Calculated properties

bare Ta(110), surface Ta atom (bonded to 10 Ta, and to 2 C of the adsorbate; 0.1 Å above the adsorbate-free surface's top heavy atom; one of 2 alike) beside intact adsorbed pyridine, coverage 0.81 per nm² by r2SCAN+rVV10 → lower end of the Ta–Ta bond-length range 2.83 Å, longest Ta–Ta bond length 3.47 Å, shortest Ta–C_ads bond distance 2.35 Å, longest Ta–C(ads) bond length 2.37 Å